Calculated properties

Crystal & Symmetry & Theory & (ρλ)_c [10⁻¹⁶ Ω m²] \\
\hline
tetragonal Ti$_{2}$In & I4/mmm & PBEsol & 14.07 \\